DFT results

AlOF (amorphous), reaction AlH* + 2 F* → Al vacancy + AlHF2(g) at a top Al atom (originally bonded to 4 F and 2 O), for a reconstructed variant of the surface, lateral cell area 1.39 nm²
functional: ωB97M-V//r2SCAN+rVV10
remark: not checked against measurements; one site of one small amorphous model
etch product desorption energy: 5.03 eV

adsorbed CH₂C(C)CH on the Ru/Si-terminated (110) surface of CsCl-type RuSi
functional: r2SCAN+rVV10//rev-vdW-DF2
remark: the same calculation in rev-vdW-DF2 missed its lab check
formation energy (reference species: CH₄(g), H₂(g)): 6.15 eV

self-trapped holes (a peroxide at charge +2) in amorphous InGaZnO4 (cooled at 3 K/ps), on atoms within a few Å of an O site at the top of the valence band, originally bonded to Zn at 1.89 Å, Zn at 1.94 Å, Zn at 1.99 Å, Zn at 2.10 Å, Fermi level at the conduction band minimum, against the perfect film
functional: HSE
remark: a learned potential made the glass; not checked against measurements, and a related check on crystals missed; a single hole may be bound too weakly; one site in one model; a lower form of another sort isn't counted
formation energy of the defect in the +1 charge state: 2.22 eV

tetragonal (P42/nmc) HfO2 with La on 6.25% of the cation sites, Al on 6.25% of the cation sites and compensating vacancies on 3.12% of the O sites, stress-free, one quasi-random Hf28La2Al2O62 cell
functional: HSE06 on r2SCAN+rVV10 geometries
remark: not checked against measurements; the tetragonal cell is distorted, and is tetragonal only on average
calculated band gap (counting any defect levels): 5.66 eV

an adlayer of N(CH3)3 on Al-terminated Al3Ti(110), 1.4 nm² cell
functional: rev-vdW-DF2
work function Φ at 0.7 nm⁻²: 3.49 eV
Δq_Bader per adsorbate (mean, negative for electron gain) at 0.7 nm⁻²: -0.11 e
work function Φ at 1.4 nm⁻²: 2.90 eV
Δq_Bader per adsorbate (mean, negative for electron gain) at 1.4 nm⁻²: -0.13 e
work function Φ at 2.1 nm⁻²: 2.47 eV
Δq_Bader per adsorbate (mean, negative for electron gain) at 2.1 nm⁻²: -0.14 e

the reaction SiH3N(CH3)2* → SiH2N(CH3)2* + H* on Si-terminated Mo3Si(110)
functional: harmonic transition-state theory on optB88-vdW//rev-vdW-DF2
remark: the same calculation in rev-vdW-DF2 missed its lab check on barriers
log10(kf/s⁻¹) at 200 °C: 10.5
log10(kf/s⁻¹) at 300 °C: 11.0
log10(kf/s⁻¹) at 400 °C: 11.4
log₁₀ of the surface reaction probability per collision from the gas phase at 300 °C: 0.0

atomic Ni adsorbed on Ni/Si-terminated NiSi(111)
functional: optB88-vdW//rev-vdW-DF2
remark: the same calculation in rev-vdW-DF2 missed its lab check
E_f vs. bulk Ni: -0.49 eV

gas-phase oxidative addition Rh(C2H4)(acac) + H2O → RhH(C2H4)(acac)(OH), acac: acetylacetonate
functional: ωB97X-D3(BJ)
remark: a species has a lower, rearranged form
Hirshfeld (stockholder) charge of rhodium in the product: 0.47 e

(2×1) O/Mo(110) surface (1/2 ML O in 3-fold hollows) with an additional 7.2 adsorbed Cl per nm², cell area 1.12 nm²
functional: r2SCAN+rVV10
remark: a rebuilt layer, which a real surface needn't reach
⟨q_Bader⟩, added Cl, CN_Mo = 3: -0.50 e
average Cl–Mo bond length of added Cl bonded to 3 Mo: 2.562 angstrom

gaseous [(ZnCl2)2]⁻, doublet, rearranged, anion of: zinc dichloride dimer
functional: ωB97X-D3(BJ)
lowest Hirshfeld partial charge on any Zn atom: 0.10 e
most positive stockholder (Hirshfeld) charge of any Zn atom: 0.35 e
lowest Hirshfeld partial charge on any Cl atom: -0.43 e
most positive stockholder (Hirshfeld) charge of any Cl atom: -0.34 e
minimum Hirshfeld spin population on any Zn atom: 0.01
maximum Hirshfeld atomic spin population for Zn: 0.82

gas-phase dissociative electron attachment e⁻ + GeMe3Et → GeMe2Et + CH3⁻
functional: ωB97M-V//ωB97X-D3(BJ)
remark: not checked against measurements
thermochemical threshold Eth(0 K): 3.39 eV

supported Cu cluster of 4 atoms on α-SiO₂(101) (cristobalite) with 4.9 single SiOH/nm², most stable configuration found, no reaction with the surface
functional: GGA-PBEsol
remark: the same calculation in r2SCAN+rVV10 missed its lab check; the flat form isn't level
energy per atom to break the cluster up completely into isolated adatoms on the surface: 1.50 eV
energy per atom above the bulk-metal reference: 1.97 eV
average energy per atom needed to remove all atoms of the cluster from the surface to vacuum as free atoms: 2.11 eV
energy to split into supported clusters of 2 and 2 atoms: 0.99 eV